First-principles data

| formula | symmetry | theory | N(E_F) [per eV per atom] |
|---|---|---|---|
| TiCuAl | Cmcm | r2SCAN | 0.48 |
| Ba₂Cu₂FeO₆ | C2/m | r2SCAN+U | 0.22 |
| Ta₂Se₃S | P-6m2 | r2SCAN+rVV10 | 0.43 |
| BiIrTe | P2₁/c | r2SCAN+rVV10 | 0.13 |
| Ca₂Pd₃Al | R-3m | r2SCAN | 0.41 |
| V₄WMo | F-43m | r2SCAN | 0.50 |
| Y₆MgRu₅ | Immm | r2SCAN | 0.57 |
| Mg3Pd2Al | Fd-3m | r2SCAN | 0.40 |